We ran DFT (r2SCAN) on CaAu10Ga2 (Fmmm, No. 69) and found that its volume per atom is 18.9 Å³ per atom.